{"compound": "indium telluride (In4Te3)", "space_group": "Pnnm", "method": "G0W0 from r2SCAN", "complexity factor of the electrons by G0W0": 1.6, "electron mass by G0W0, in the lightest direction [mₑ]": 0.16, "electron mass by G0W0, in the heaviest direction [mₑ]": 0.20, "assured complexity factor of the electrons by G0W0": 1.6, "assured density-of-states mass of the electrons by G0W0 [mₑ]": 0.23}
{"compound": "ζ-Nb2O5", "method": "G0W0 from r2SCAN", "complexity factor of the electrons by G0W0": 3.1, "electron mass by G0W0, in the lightest direction [mₑ]": 0.58, "electron mass by G0W0, in the heaviest direction [mₑ]": 3.22, "assured complexity factor of the electrons by G0W0": 3.1, "assured density-of-states mass of the electrons by G0W0 [mₑ]": 2.67}
{"compound": "zirconium tin sulfide (ZrSnS3)", "space_group": "Pnma", "method": "G0W0 from r2SCAN", "complexity factor of the electrons by G0W0": 4, "electron mass by G0W0, in the lightest direction [mₑ]": 0.29, "electron mass by G0W0, in the heaviest direction [mₑ]": 5.06, "assured complexity factor of the electrons by G0W0": 4, "assured density-of-states mass of the electrons by G0W0 [mₑ]": 1.90}
{"compound": "iridium antimonide (IrSb2)", "space_group": "P21/c", "method": "G0W0 from r2SCAN", "complexity factor of the electrons by G0W0": 4.5, "electron mass by G0W0, in the lightest direction [mₑ]": 0.46, "electron mass by G0W0, in the heaviest direction [mₑ]": 2.07, "assured complexity factor of the electrons by G0W0": 3.6, "assured density-of-states mass of the electrons by G0W0 [mₑ]": 2.07}
{"compound": "CdAu2GeS4", "space_group": "Pna21", "method": "G0W0 from r2SCAN", "complexity factor of the electrons by G0W0": 1.2, "electron mass by G0W0, in the lightest direction [mₑ]": 0.58, "electron mass by G0W0, in the heaviest direction [mₑ]": 0.83, "assured complexity factor of the electrons by G0W0": 0.9, "assured density-of-states mass of the electrons by G0W0 [mₑ]": 0.53}
{"compound": "Zn2Si2As3P", "space_group": "C2", "method": "G0W0 from r2SCAN", "complexity factor of the electrons by G0W0": 2.3, "electron mass by G0W0, in the lightest direction [mₑ]": 0.31, "electron mass by G0W0, in the heaviest direction [mₑ]": 0.48, "assured complexity factor of the electrons by G0W0": 1.3, "assured density-of-states mass of the electrons by G0W0 [mₑ]": 0.45}
{"compound": "kesterite Ag2ZnSnTe4", "method": "G0W0 from r2SCAN", "complexity factor of the electrons by G0W0": 0.9, "electron mass by G0W0, in the lightest direction [mₑ]": 0.09, "electron mass by G0W0, in the heaviest direction [mₑ]": 0.09, "assured complexity factor of the electrons by G0W0": 0.9, "assured density-of-states mass of the electrons by G0W0 [mₑ]": 0.08}
{"compound": "lanthanum magnesium titanium oxide (La10MgTi7O30)", "space_group": "P3", "method": "G0W0 from r2SCAN", "complexity factor of the electrons by G0W0": 0.9, "assured complexity factor of the electrons by G0W0": 0.9, "assured density-of-states mass of the electrons by G0W0 [mₑ]": 3.16}
{"compound": "Ag3AsSe4", "space_group": "Pmn21", "method": "G0W0 from r2SCAN", "complexity factor of the electrons by G0W0": 0.9, "electron mass by G0W0, in the lightest direction [mₑ]": 0.16, "electron mass by G0W0, in the heaviest direction [mₑ]": 0.18, "assured complexity factor of the electrons by G0W0": 0.9, "assured density-of-states mass of the electrons by G0W0 [mₑ]": 0.16}
{"compound": "Cd4TeSe3", "space_group": "Pmm2", "method": "G0W0 from r2SCAN", "complexity factor of the electrons by G0W0": 0.9, "electron mass by G0W0, in the lightest direction [mₑ]": 0.11, "electron mass by G0W0, in the heaviest direction [mₑ]": 0.11, "assured complexity factor of the electrons by G0W0": 0.9, "assured density-of-states mass of the electrons by G0W0 [mₑ]": 0.11}
{"compound": "chalcopyrite MgSnAs2", "space_group": "I-42d", "method": "G0W0 from r2SCAN", "complexity factor of the electrons by G0W0": 0.9, "electron mass by G0W0, in the lightest direction [mₑ]": 0.10, "electron mass by G0W0, in the heaviest direction [mₑ]": 0.10, "assured complexity factor of the electrons by G0W0": 0.9, "assured density-of-states mass of the electrons by G0W0 [mₑ]": 0.10}
{"compound": "calcium indium niobium oxide (Ca10InNb5O24)", "space_group": "P1", "method": "G0W0 from r2SCAN", "complexity factor of the electrons by G0W0": 2.1, "electron mass by G0W0, in the lightest direction [mₑ]": 1.20, "assured complexity factor of the electrons by G0W0": 2, "assured density-of-states mass of the electrons by G0W0 [mₑ]": 3.18}
{"compound": "Cd2SnSiAs4", "space_group": "I-4", "method": "G0W0 from r2SCAN", "complexity factor of the electrons by G0W0": 0.9, "electron mass by G0W0, in the lightest direction [mₑ]": 0.06, "electron mass by G0W0, in the heaviest direction [mₑ]": 0.06, "assured complexity factor of the electrons by G0W0": 0.9, "assured density-of-states mass of the electrons by G0W0 [mₑ]": 0.05}
{"compound": "strontium titanium oxide (Sr2Ti3O8)", "space_group": "C2/m", "method": "G0W0 from r2SCAN", "complexity factor of the electrons by G0W0": 3.3, "electron mass by G0W0, in the lightest direction [mₑ]": 1.41, "electron mass by G0W0, in the heaviest direction [mₑ]": 11.1, "assured complexity factor of the electrons by G0W0": 1.8, "assured density-of-states mass of the electrons by G0W0 [mₑ]": 3.25}
{"compound": "AgZn2InTe4", "space_group": "I-42m", "method": "G0W0 from r2SCAN", "complexity factor of the electrons by G0W0": 0.9, "electron mass by G0W0, in the lightest direction [mₑ]": 0.10, "electron mass by G0W0, in the heaviest direction [mₑ]": 0.11, "assured complexity factor of the electrons by G0W0": 0.9, "assured density-of-states mass of the electrons by G0W0 [mₑ]": 0.10}
{"compound": "Ag2HgSiSe2S2", "space_group": "C2", "method": "G0W0 from r2SCAN", "complexity factor of the electrons by G0W0": 1, "electron mass by G0W0, in the lightest direction [mₑ]": 0.17, "electron mass by G0W0, in the heaviest direction [mₑ]": 0.23, "assured complexity factor of the electrons by G0W0": 1, "assured density-of-states mass of the electrons by G0W0 [mₑ]": 0.18}